Calculated properties

r2SCAN meta-GGA predicts that Nb₃Mo₃C₄ (#99) ((001) in-plane biaxial strain of +1.6%) has a strain normal to the (001) plane of -0.956 %.
DFT (PBE) predicts that Zr₃TiN₄ (#123) ((001) in-plane biaxial strain of +0.75%) has a strain normal to the (001) plane of -0.368 %.
r2SCAN meta-GGA predicts that PdAuPb₄ (#97) ((001) in-plane biaxial strain of +1.2%) has a strain normal to the (001) plane of -1.442 %.
DFT (PBE) predicts that HfZr₃O₈ (#121) ((001) in-plane biaxial strain of -1.2%) has a strain normal to the (001) plane of 0.555 %.
DFT (PBEsol) predicts that Al₄PSbAs₂ (#82) ((001) in-plane biaxial strain of +0.8%) has a strain normal to the (001) plane of -0.830 %.
r2SCAN meta-GGA gives Hf₄ZrN₅ (#87) ((001) in-plane biaxial strain of -0.8%) a strain normal to the (001) plane of 0.319 %.
DFT (PBEsol) predicts that Ni₆GaAl (#123) ((001) in-plane biaxial strain of +2%) has a strain normal to the (001) plane of -2.659 %.
DFT (PBEsol) gives La₂RuAlO₆ (#87) ((001) in-plane biaxial strain of -1%) a strain normal to the (001) plane of 0.816 %.
DFT (PBE) gives SnGeC14 (P-4m2) (-1% biaxial strain in the (001) plane) a strain normal to the (001) plane of 0.483 %.
DFT (PBE) gives delta′-Ti₂N ((001) in-plane biaxial strain of +0.8%) a strain normal to the (001) plane of -0.469 %.
DFT (PBE) predicts that CaPbTe₂ (#123) ((001) in-plane biaxial strain of +1.6%) has a strain normal to the (001) plane of -0.365 %.
DFT (PBE) predicts that BaSrAl7Ge (P4mm) (+3% biaxial strain in the (001) plane) has a strain normal to the (001) plane of -2.164 %.
DFT (PBE) predicts that Al₂PAs (#115) ((001) in-plane biaxial strain of -1.2%) has a strain normal to the (001) plane of 1.135 %.
r2SCAN meta-GGA gives Th3Ge2 (P4/mbm) (-2.25% biaxial strain in the (001) plane) a strain normal to the (001) plane of 2.189 %.
DFT (PBEsol) gives W2CrAlN2 (P4mm) (-1.5% biaxial strain in the (001) plane) a strain normal to the (001) plane of 3.270 %.
DFT (PBE) gives scheelite-type NaO₄I ((001) in-plane biaxial strain of +3%) a strain normal to the (001) plane of -2.605 %.
DFT (PBE) gives CdHgSe2 (P-4m2) (+1% biaxial strain in the (001) plane) a strain normal to the (001) plane of -1.476 %.
r2SCAN meta-GGA predicts that Ba₂HfRuO₆ (#123) ((001) in-plane biaxial strain of -1.6%) (remark: not the ground state) has a strain normal to the (001) plane of 1.162 %.
DFT (PBE) gives CuAu-ordered GaAlAs₂ (#115) ((001) in-plane biaxial strain of -2%) a strain normal to the (001) plane of 1.776 %.
r2SCAN meta-GGA gives V₅B₂Si T2 phase ((001) in-plane biaxial strain of +1%) a strain normal to the (001) plane of -0.536 %.
r2SCAN meta-GGA predicts that Ba₂TiSnO₆ (#123) ((001) in-plane biaxial strain of +1%) has a strain normal to the (001) plane of -0.647 %.
r2SCAN meta-GGA predicts that TiGeO₄ (#113) ((001) in-plane biaxial strain of -0.75%) has a strain normal to the (001) plane of 0.532 %.
r2SCAN meta-GGA predicts that ThPd₂Si₂ (#139) ((001) in-plane biaxial strain of +1.6%) has a strain normal to the (001) plane of -1.715 %.
DFT (PBEsol) gives HgZn₃S₄ (#115) ((001) in-plane biaxial strain of -2.4%) a strain normal to the (001) plane of 2.986 %.
DFT (PBEsol) gives Ba₂SrSn₃O₉ (#123) ((001) in-plane biaxial strain of -3%) a strain normal to the (001) plane of 1.902 %.
DFT-LDA gives Y₆AlC₂Pb (#123) ((001) in-plane biaxial strain of -3%) a strain normal to the (001) plane of 1.108 %.
DFT (PBE) predicts that GaAl₂PAs₂ (#119) ((001) in-plane biaxial strain of +3%) has a strain normal to the (001) plane of -2.897 %.
r2SCAN meta-GGA gives Ag3VO4 (C2/c) (-2.25% biaxial strain in the (001) plane) a strain normal to the (001) plane of 2.590 %.
DFT-LDA gives CuO (P42/mmc) (+1% biaxial strain in the (001) plane) a strain normal to the (001) plane of -0.780 %.
DFT (PBEsol) gives CdHfAs₂O₈ (#119) ((001) in-plane biaxial strain of -2.4%) a strain normal to the (001) plane of 1.717 %.
DFT (PBEsol) predicts that ErNbO₄ (#119) ((001) in-plane biaxial strain of +2%) has a strain normal to the (001) plane of -2.370 %.
r2SCAN meta-GGA gives ZrTi3NbN5 (I4mm) (-1.2% biaxial strain in the (001) plane) a strain normal to the (001) plane of 0.564 %.